Computed values

Calculations on gaseous VCl3(NiPr2) (name: trichloro(diisopropylamido)vanadium) with B2GP-PLYP-D3(BJ)//ωB97X-D3(BJ) (remark: not checked against measurements; the double hybrid and the other functionals disagree; spin-contaminated; the ion is at best metastable) yield a first adiabatic ionization energy of 6.28 eV.
With ωB97M-V//ωB97X-D3(BJ), we obtain for gaseous LaPhCl (name: chloro(phenyl)lanthanum) (remark: not checked against measurements) a first adiabatic ionization energy of 5.21 eV.